First-principles data

When Sc3AgIn2 [P-3m1] is calculated with LDA, the density of states within about 0.4 eV of the Fermi level is 0.861 states/eV per atom.
When the neutral Cu_Ti defect (14-fold site) in Ti2Ni2Cu2InAl [P-4m2] (32-atom cell) is calculated with SG4, the density of states within about 0.4 eV of the Fermi level is 0.529 states/eV per atom.
When WCu4 [Pm] is calculated with r2SCAN+D3(BJ)-ATM, the density of states within about 0.4 eV of the Fermi level is 0.568 states/eV per atom.
We ran PBEsol on a neutral Au-on-Ti antisite in TiAu [P4/mmm] (32-atom cell) and found that its density of states within about 0.4 eV of the Fermi level is 1.169 states/eV per atom.
When the I_S defect in HfZrCS [P63mc] (1 in 8) is calculated with r2SCAN+SOC (remark: doubtful), the density of states within about 0.4 eV of the Fermi level is 0.252 states/eV per atom.
We ran HSE12s on a neutral Si-on-Ti antisite in HfTiMoSi6 [P2] (36-atom cell) and found that its density of states within about 0.4 eV of the Fermi level is 0.255 states/eV per atom.
When the Sc_Hf defect (site 2 of 3) in Hf5Ru6Sn [Immm] (20% Sc) is calculated with WC, the density of states within about 0.4 eV of the Fermi level is 0.316 states/eV per atom.
When Cl substituting for O in Sc2AsO [R-3m] (25% Cl) is calculated with PBEsol, the density of states within about 0.4 eV of the Fermi level is 0.384 states/eV per atom.
We ran HSE06 on Hf3TiN4 [C2/m] and found that its density of states within about 0.4 eV of the Fermi level is 0.297 states/eV per atom.
We ran vdW-DF3-opt2 on a neutral C interstitial in YPt2Ge2 [P4/nmm] (30-atom cell) and found that its density of states within about 0.4 eV of the Fermi level is 0.448 states/eV per atom.
When the Pt_Cu defect (site 4 of 4) in Ag3Cu2 [P4mm] (1 in 16) is calculated with rMS-RPBEl, the density of states within about 0.4 eV of the Fermi level is 0.292 states/eV per atom.
We ran PBEsol on the neutral N_i defect in CaFe4Al8 [C2/m] (26-atom cell) and found that its density of states within about 0.4 eV of the Fermi level is 0.575 states/eV per atom, its spin polarisation near the Fermi level is -17.49 %, its net spin moment of the cell is 9.696 μB and its largest spin moment on one atom is 1.387 μB.
We ran r2SCAN+SOC on Sc4ZrO [P-1] and found that its density of states within about 0.4 eV of the Fermi level is 1.059 states/eV per atom.
We ran optB86b-vdW on the Br_Se defect (site 4 of 4) in Pt5SSe4Te5 [P3m1] (1 in 12) and found that its density of states within about 0.4 eV of the Fermi level is 0.407 states/eV per atom.
We ran r2SCAN+SOC on the neutral Va_Ti defect in TiV4Mo3 [P4/mmm] (32-atom cell) and found that its density of states within about 0.4 eV of the Fermi level is 1.163 states/eV per atom.
We ran PBEsol on Sc2ZrNiCu2Al3 [Amm2] and found that its density of states within about 0.4 eV of the Fermi level is 0.581 states/eV per atom.
When Sr2CaAg2 [P4/mbm] is calculated with HSE06, the density of states within about 0.4 eV of the Fermi level is 0.567 states/eV per atom.
We ran r²SCAN on the neutral Vac_Ga defect in Fe3Ga [Pm-3n] (32-atom cell) and found that its density of states within about 0.4 eV of the Fermi level is 0.646 states/eV per atom, its spin polarisation near the Fermi level is -44.64 %, its net spin moment of the cell is 62.12 μB and its largest spin moment on one atom is 2.810 μB.
We ran PBEsol on the neutral Mo_Al defect (4-fold site) in MoCu2Al6 [P-3m1] (36-atom cell) (remark: doubtful: the cell's symmetry or starting geometry may have kept it from a lower structure) and found that its density of states within about 0.4 eV of the Fermi level is 0.467 states/eV per atom.
We ran PBEsol on the neutral Vac_O defect (2-fold site) in a sheet of WMo2O8 (33-atom cell) and found that its density of states within about 0.4 eV of the Fermi level is 0.285 states/eV per atom.
We ran TM on Cr3Ge [Pm-3n] and found that its density of states within about 0.4 eV of the Fermi level is 0.745 states/eV per atom.
When the Cu_Ir defect in IrRh [R-3m] (1 in 16) is calculated with HSE06, the density of states within about 0.4 eV of the Fermi level is 0.774 states/eV per atom.
We ran r²SCAN on the Nb_V defect in V2GaC MAX phase (1 in 16) and found that its density of states within about 0.4 eV of the Fermi level is 0.555 states/eV per atom.
When Y8P3S4 [C2/m] is calculated with LDA, the density of states within about 0.4 eV of the Fermi level is 0.367 states/eV per atom.